Simulation summary

α-cristobalite SiO2(101) with 4.9 NH2 per nm², reaction N-H* + BCl3 → N-BCl2* + HCl (first ligand exchange), 1.63 nm² cell
functional: transition-state theory on HSE06-D3(BJ)//r2SCAN+rVV10 with a ωB97M-V cluster correction
remark: r2SCAN+rVV10 missed its lab check on barriers; the products lie above the transition state; the surface is metastable, as it has a lower form
log10 of the rate constant of crossing the barrier in s⁻¹ (from the adsorbed state, 100 °C): 3.4
log10 of the rate constant of crossing the barrier in s⁻¹ (from the adsorbed state, 200 °C): 5.4
log10 of the rate constant of crossing the barrier in s⁻¹ (from the adsorbed state, 300 °C): 6.7
log10 of the rate constant of crossing the barrier in s⁻¹ (from the adsorbed state, 400 °C): 7.7